Computed values

ScVO4 (scandium vanadate) (P2/c, No. 13), under 3 GPa pressure / HSE06+BSE / ground-state direct-exciton binding energy: 0.676 eV / lowest optically allowed excitonic transition energy: 2.887 eV / index of refraction at 589 nm (excitons included): 2.544